Computed values

According to r2SCAN+D3(BJ), AuGaTe2 in P1 (-1% biaxial strain in the (001) plane) has a lattice constant a of 4.295 Å, a lattice constant b of 7.423 Å, a lattice constant c of 8.203 Å, a density of 7.453 g/cm³, a mean distance to the nearest neighbour of 2.573 Å and a shortest distance from Au to its first shell of neighbours of 2.499 Å. At the r²SCAN level, sodium antimony hexafluoride in R-3 (remark: doubtful) shows a lattice constant a of 5.216 Å and a lattice constant c of 14.83 Å.